## Lu2Si4TaNbO16 [P-4m2]
r2SCAN+rVV10 results
m_e*: 2.03 m₀